When HF-mediated In–P bond scission in the InP model cluster In(OH)2(H2O)-PH2 in water (1 additional explicit water molecule(s), 1 M etchant, pathway starting with coordination of the new group to the metal) is calculated with r2SCAN-D4/SMD//B3LYP-D4 (remark: this method missed its lab check; the metal has fewer neighbors than in many solids, so may react far more easily than its film; the metal may hold too few waters; ωB97M-V's barriers on metals are below measured ones), the maximum Gibbs energy rise from the reactants or any on- or off-path minimum to a later transition state at 25 °C is 86.2 kJ/mol and the log10(k_Eyring/s⁻¹) per bond at 25 °C with 1 mol/L etchant is -2.3.
When the aqueous cleavage of the Ge-H bond of GeH(GeH3)F-H (a cluster model of germanium) by F⁻ (3 further explicit waters, etchant at 1 mol/L, an alternative to the lowest path found, direct path with no adduct) is calculated with LC-ωPBE-D3(BJ)/SMD//B3LYP-D4 (remark: this method missed its lab check; ωB97M-V's barriers for Ge and SiGe are far above those from measured etch rates), the Gibbs free energy barrier at 25 °C (largest rise from the reactants or any preceding minimum) is 174.4 kJ/mol.
We ran PBE0-D3(BJ)/SMD//B3LYP-D4 on the aqueous cleavage of the Si-N bond of Si(SiH3)2(NH2)-NHSiH3 (a cluster model of silicon-rich nitride) by F⁻ (with 3 extra explicit water molecules and 1 M etchant, via an associative route) (remark: this method missed its lab check; rough, as its top isn't a saddle; ωB97M-V's Si-N barriers are far below those from measured etch rates) and found that its Gibbs free energy barrier at 25 °C (largest rise from the reactants or any preceding minimum) is 83.2 kJ/mol and its log10(k_Eyring/s⁻¹) per bond at 25 °C with 1 mol/L etchant is -1.8.
When H3PO4-mediated Sc–N bond scission in the ScN model cluster ScF2(H2O)-NHSc(OH)2(H2O) in water (extra explicit waters: 3, etchant: 1 M, path: new group binds to the metal first) is calculated with r2SCAN-D4/SMD//B3LYP-D4 (remark: this method missed its lab check; the metal has fewer neighbors than in many solids, so may react far more easily than its film; the metal may hold too few waters; ωB97M-V's barriers on metals are below measured ones; forms with a further bridge, which can be much lower, were left out), the maximum Gibbs energy rise from the reactants or any on- or off-path minimum to a later transition state at 25 °C is 53.2 kJ/mol and the log10(k_Eyring/s⁻¹) per bond at 25 °C with 1 mol/L etchant is 3.5.
When HF-induced Si–Si bond scission in the silicon model cluster SiH(SiH3)2–SiH3 in the aqueous phase (6 additional explicit waters, etchant concentration 1 mol/L, associative mechanism, alternative to the lowest-energy path located) is calculated with r2SCAN-D4/SMD//B3LYP-D4 (remark: this method missed its lab check), the Gibbs free energy barrier at 25 °C (largest rise from the reactants or any preceding minimum) is 123.5 kJ/mol.
We ran ωB97M-V/SMD//B3LYP-D4 on the aqueous cleavage of the Ge-Ge bond of GeH2-Ge on an edge of a ten-atom cage cut from germanium and capped with H, as on a (100) face (a cluster model of germanium) by HF (with 3 extra water molecules treated explicitly, 1 mol L⁻¹ etchant, direct pathway involving no adduct) (remark: this method missed its lab check; ωB97M-V's barriers for Ge and SiGe are far above those from measured etch rates) and found that its Gibbs free energy barrier at 25 °C (largest rise from the reactants or any preceding minimum) is 163.4 kJ/mol, its log10(k_Eyring/s⁻¹) per bond at 25 °C with 1 mol/L etchant is -15.8 and its log10 k_Eyring (second order, per bond, k in L mol⁻¹ s⁻¹, dilute limit, 25 °C) is -15.8.
We ran ωB97M-V/C-PCM//B3LYP-D4 on the aqueous cleavage of the Ge-O bond of Ge(GeH3)3-OGeH3 (a cluster model of germanium's native oxide) by HF with H3O⁺ (associative route in 1 M pre-associated etchant with 3 extra explicit solvent waters) (remark: this method missed its lab check) and found that its Gibbs free energy barrier at 25 °C (largest rise from the reactants or any preceding minimum) is 27.5 kJ/mol and its log10 of the Eyring rate constant per bond (s⁻¹) at 25 °C and 1 M preassociated etchant is 8.0.
When Si-H bond scission in Si(SiH3)F2-H by F⁻ and NH4⁺ in aqueous solution (model of silicon) (associative route in 1 M pre-associated etchant with 3 extra explicit solvent waters) is calculated with LC-ωPBE-D3(BJ)/SMD//B3LYP-D4 (remark: this method missed its lab check), the maximum Gibbs energy rise from the reactants or any on- or off-path minimum to a later transition state at 25 °C is 88.4 kJ/mol and the log10 of the Eyring rate constant per bond (s⁻¹) at 25 °C and 1 M preassociated etchant is -2.7.
We ran LC-ωPBE-D3(BJ)/SMD//B3LYP-D4 on NH3-promoted Si–N hydrolysis of the silicon nitride model cluster Si(NH2)F2-N(SiH3)2 in water (with 3 extra explicit water molecules and 1 M etchant, via an associative route) (remark: this method missed its lab check; ωB97M-V's Si-N barriers are far below those from measured etch rates) and found that its Gibbs free energy barrier at 25 °C (largest rise from the reactants or any preceding minimum) is 35.4 kJ/mol and its log10(k_Eyring/s⁻¹) per bond at 25 °C with 1 mol/L etchant is 6.6.
We ran ωB97M-V/SMD//B3LYP-D4 on the aqueous cleavage of the Zn-O bond of Zn(OH)(H2O)2-OIn(OH)2(H2O) (a cluster model of an oxide of In, Ga, Zn or Sn, such as IGZO or ITO) by HF with H3O⁺ (3 further explicit waters, etchant at 1 mol/L, its parts already together, a path on which the metal first binds the new group) (remark: this method missed its lab check; the metal has fewer neighbors than in many solids, so may react far more easily than its film; the metal may hold too few waters; ωB97M-V's barriers on metals are below measured ones; forms with a further bridge, which can be much lower, were left out) and found that its Gibbs free energy barrier at 25 °C (largest rise from the reactants or any preceding minimum) is 34.8 kJ/mol and its log10 of the Eyring rate constant per bond (s⁻¹) at 25 °C and 1 M preassociated etchant is 6.7.
When the reaction in water in which H2O2 oxidizes the Si–H bond of Si(SiH3)3–H (a molecular model of silicon) (extra explicit H2O: 6, etchant: 1 mol/L, mechanism: one-step oxidation) is calculated with ωB97M-V/C-PCM//B3LYP-D4 (remark: this method missed its lab check), the Gibbs free energy barrier at 25 °C (largest rise from the reactants or any preceding minimum) is 152.0 kJ/mol and the log10(k_Eyring/s⁻¹) per bond at 25 °C with 1 mol/L etchant is -13.8.
We ran r2SCAN-D4/SMD//B3LYP-D4 on the aqueous cleavage of the Si-C bond of Si(OH)3-CH2SiH3 (a cluster model of SiC or SiCO) by HF (6 further explicit waters, etchant at 1 mol/L, dissociative path) (remark: this method missed its lab check) and found that its Gibbs free energy barrier at 25 °C (largest rise from the reactants or any preceding minimum) is 137.6 kJ/mol and its log10(k_Eyring/s⁻¹) per bond at 25 °C with 1 mol/L etchant is -11.3.
We ran ωB97M-V/SMD//B3LYP-D4 on the aqueous oxidation of the Ge-Sn bond of GeH2(OH)-SnH3 (a cluster model of GeSn) by H2O2 (3 further explicit waters, etchant at 1 mol/L, an alternative to the lowest path found, one-step oxidation) (remark: this method missed its lab check) and found that its Gibbs free energy barrier at 25 °C (largest rise from the reactants or any preceding minimum) is 139.0 kJ/mol.
When the aqueous cleavage of the Zr-O bond of Zr(OH)F2-OZr(OH)3 (a cluster model of ZrO2) by HF2⁻ (3 further explicit waters, etchant at 1 mol/L, an alternative to the lowest path found, a path on which the metal first binds the new group) is calculated with r2SCAN-D4/SMD//B3LYP-D4 (remark: this method missed its lab check; the metal has fewer neighbors than in many solids, so may react far more easily than its film; the metal may hold too few waters; ωB97M-V's barriers on metals are below measured ones; forms with a further bridge, which can be much lower, were left out), the Gibbs free energy barrier at 25 °C (largest rise from the reactants or any preceding minimum) is 42.3 kJ/mol.
We ran PBE0-D3(BJ)/SMD//B3LYP-D4 on H3PO4 attack on Si(OH)3-OH in water with cleavage of the Si-O bond (with 2 extra explicit water molecules and 1 M etchant, via an associative route) (remark: this method missed its lab check) and found that its Gibbs free energy barrier at 25 °C (largest rise from the reactants or any preceding minimum) is 50.3 kJ/mol and its log10(k_Eyring/s⁻¹) per bond at 25 °C with 1 mol/L etchant is 4.0.
We ran LC-ωPBE-D3(BJ)/SMD//B3LYP-D4 on Sn-N scission by H3PO4 at an oxidized Sn nitride surface (aqueous, cluster model SnF3-NHSn(OH)3) (extra explicit waters: 3, etchant: 1 M, path: new group binds to the metal first) (remark: this method missed its lab check; the metal has fewer neighbors than in many solids, so may react far more easily than its film; the metal may hold too few waters; ωB97M-V's barriers on metals are below measured ones; forms with a further bridge, which can be much lower, were left out) and found that its Gibbs free energy barrier at 25 °C (largest rise from the reactants or any preceding minimum) is 98.1 kJ/mol and its log10(k_Eyring/s⁻¹) per bond at 25 °C with 1 mol/L etchant is -4.4.
When the oxidation of Si(OH)2F-CH2SiH3 at the Si-C bond by CH₃CO₃H in water (a cluster model of SiC or SiCO) (extra explicit H2O: 3, etchant: 1 mol/L, reaction type: multistep oxidation) is calculated with ωB97M-V/C-PCM//B3LYP-D4 (remark: this method missed its lab check; probably too high, as this functional overestimates saddles with a long O-O bond), the Gibbs free energy barrier at 25 °C (largest rise from the reactants or any preceding minimum) is 157.6 kJ/mol and the log10(k_Eyring/s⁻¹) per bond at 25 °C with 1 mol/L etchant is -14.8.
When the aqueous oxidation of the Ge-Ge bond of GeH3-GeH3 (a cluster model of germanium) by H2O2 with NH3 (3 extra explicit H2O, preassociated etchant at 1 mol/L, concerted oxidation) is calculated with LC-ωPBE-D3(BJ)/SMD//B3LYP-D4 (remark: this method missed its lab check; ωB97M-V's barriers for Ge and SiGe are far above those from measured etch rates), the Gibbs free energy barrier at 25 °C (largest rise from the reactants or any preceding minimum) is 171.8 kJ/mol and the log10 of the Eyring rate constant per bond (s⁻¹) at 25 °C and 1 M preassociated etchant is -17.3.
When aqueous Si-O scission with OH⁻ as the etching species (Si(OSiH3)(OH)2-OSiH3 cluster for SiO2) (with 6 extra explicit water molecules and 1 M etchant, via an associative route) is calculated with LC-ωPBE-D3(BJ)/SMD//B3LYP-D4 (remark: this method missed its lab check), the Gibbs free energy barrier at 25 °C (largest rise from the reactants or any preceding minimum) is 68.4 kJ/mol and the log10(k_Eyring/s⁻¹) per bond at 25 °C with 1 mol/L etchant is 0.8.
We ran LC-ωPBE-D3(BJ)/SMD//B3LYP-D4 on the aqueous cleavage of the Si-O bond of Si(OH)3-OSi(OH)3 (a cluster model of SiO2) by HF (no further explicit waters, etchant at 1 mol/L, associative path) (remark: this method missed its lab check) and found that its Gibbs free energy barrier at 25 °C (largest rise from the reactants or any preceding minimum) is 99.5 kJ/mol and its log10(k_Eyring/s⁻¹) per bond at 25 °C with 1 mol/L etchant is -4.6.
When the wet-etch step in which aqueous F⁻ breaks the Ti-O bond of the TiO2 cluster model Ti(OH)3-OTi(OH)3 (no further explicit waters, etchant at 1 mol/L, a path on which the metal first binds the new group) is calculated with ωB97M-V/C-PCM//B3LYP-D4 (remark: this method missed its lab check; the metal has fewer neighbors than in many solids, so may react far more easily than its film; the metal may hold too few waters; with so few waters the barrier may be far off; ωB97M-V's barriers on metals are below measured ones; forms with a further bridge, which can be much lower, were left out), the Gibbs free energy barrier at 25 °C (largest rise from the reactants or any preceding minimum) is 47.7 kJ/mol and the log10(k_Eyring/s⁻¹) per bond at 25 °C with 1 mol/L etchant is 4.4.
We ran LC-ωPBE-D3(BJ)/SMD//B3LYP-D4 on Hf–O bond cleavage in Hf(OH)3-OHf(OH)3 (HfO2 cluster model) by HO2⁻ in aqueous solution with the anion's O–O bond left intact (extra explicit waters: 3, etchant: 1 M, path: new group binds to the metal first) (remark: this method missed its lab check; the metal has fewer neighbors than in many solids, so may react far more easily than its film; the metal may hold too few waters; ωB97M-V's barriers on metals are below measured ones; forms with a further bridge, which can be much lower, were left out) and found that its Gibbs free energy barrier at 25 °C (largest rise from the reactants or any preceding minimum) is 44.7 kJ/mol and its log10(k_Eyring/s⁻¹) per bond at 25 °C with 1 mol/L etchant is 5.0.
When aqueous Ge-Si scission with OH⁻ as the etching species (Ge(SiH3)(OH)2-SiH3 cluster for SiGe) (2 additional explicit waters, etchant concentration 1 mol/L, associative mechanism, alternative to the lowest-energy path located) is calculated with PBE0-D3(BJ)/SMD//B3LYP-D4 (remark: this method missed its lab check; ωB97M-V's barriers for Ge and SiGe are far above those from measured etch rates), the Gibbs free energy barrier at 25 °C (largest rise from the reactants or any preceding minimum) is 64.5 kJ/mol.
When the aqueous etch step in which OH⁻ breaks the Si-O bond of the Si(C2H5)(CH3)2-OSiH3 cluster (a model for a silylated oxide or low-k layer) (with 3 extra explicit water molecules and 1 M etchant, via an associative route) is calculated with PBE0-D3(BJ)/SMD//B3LYP-D4 (remark: this method missed its lab check), the Gibbs free energy barrier at 25 °C (largest rise from the reactants or any preceding minimum) is 79.2 kJ/mol and the log10(k_Eyring/s⁻¹) per bond at 25 °C with 1 mol/L etchant is -1.1.